[rev-vdW-DF2] clean Si(111)-2×2 with adatoms, band of the antisymmetric Si-H stretch of SiH3 bonded to Si (4 modes per cell) at the reacting site after the step Si2H6(g) → SiH3* + SiH3* (at an adatom and the nearest rest atom (bare Si and bare Si)), cell area 1.5 nm² (remark: the product may have lower forms): mean length of the stretching bonds = 1.497 Å
[r2SCAN+rVV10] (101)-oriented alpha-cristobalite SiO2 with 4.9 Q3 Si-OH surface sites per nm², band of the antisymmetric N-C stretch of CH3 bonded to N (mixed with the rock of CH3 bonded to N; bend of OH bonded to Si; the lower in wavenumber of 2 such; one mode per cell) at the reacting site after the step O-H* + HfCp(NMe2)3 → O-Hf(C5H5)(NMe2)2* + HNMe2, cell area 1.6 nm² (remark: the product may have lower forms): mean length of the stretching bonds = 1.462 Å, Cartesian force constant between the bond's two atoms (along the bond) = 19.1 eV/Å², share of the named motion in the band = 33 %